First-principles data

Formula, Case, Functional, Remark, Bond dissociation energy at 0 K [eV]
vapor-phase C2H5 splitting into neutral CH3 and CH2 fragments, parent molecule: ethyl radical, CCSD(T)//ωB97X-D3(BJ), not checked against measurements, 4.20
the gas-phase dissociation Si(CF3)4 → Si(CF3)3 + CF3, -, B2GP-PLYP-D3(BJ)//ωB97X-D3(BJ), not checked against measurements, 3.46
vapor-phase NbF5(NH3) splitting into neutral NbF5 and NH3 fragments, -, B2GP-PLYP-D3(BJ)//ωB97X-D3(BJ), not checked against measurements, 1.22
gas-phase dissociation B(allyl)Cl2 → BCl2 + allyl, -, CCSD(T)//ωB97X-D3(BJ), not checked against measurements, 3.82
the gas-phase dissociation MoF2(OH) → MoF(OH) + F, -, B2GP-PLYP-D3(BJ)//ωB97X-D3(BJ), not checked against measurements, 5.49
reaction CFI2(g) → CFI(g) + I(g), -, r2SCAN-D4//ωB97X-D3(BJ), not checked against measurements, 1.64
the gas-phase dissociation SnMe3(OPh) → SnMe2(OPh) + CH3, -, B2GP-PLYP-D3(BJ)//ωB97X-D3(BJ), not checked against measurements, 2.87
the gas-phase dissociation BCl(NEtMe) → B(NEtMe) + Cl, -, ωB97M-V//ωB97X-D3(BJ), not checked against measurements, 3.65
reaction FCO(g) → CF(g) + O(g), -, r2SCAN-D4//ωB97X-D3(BJ), not checked against measurements, 7.12
the gas-phase dissociation SiH2BrI → SiHBrI + H, -, ωB97M-V//ωB97X-D3(BJ), not checked against measurements, 3.76
the gas-phase dissociation TaCl5(NH3) → TaCl5 + NH3, -, r2SCAN-D4//ωB97X-D3(BJ), not checked against measurements, 1.16
gas-phase dissociation MoO(NMe2) → Mo(NMe2) + O, -, CCSD(T)//ωB97X-D3(BJ), not checked against measurements; some of this molecule's thresholds have a large triples correction, 6.83
gas-phase dissociation EtCOMe → CH3CHC(O)CH3 + H, parent molecule: 2-butanone, ωB97M-V//ωB97X-D3(BJ), not checked against measurements, 3.82
gas-phase dissociation MoO2(OiPr) → MoO(OiPr) + O, -, B2GP-PLYP-D3(BJ)//ωB97X-D3(BJ), not checked against measurements, 6.59
reaction ZnH(SiH3)(g) → Zn(SiH3)(g) + H(g), -, r2SCAN-D4//ωB97X-D3(BJ), not checked against measurements, 3.16
the gas-phase dissociation BMe3(NH3) → BMe2(NH3) + CH3, -, CCSD(T)//ωB97X-D3(BJ), not checked against measurements, 4.15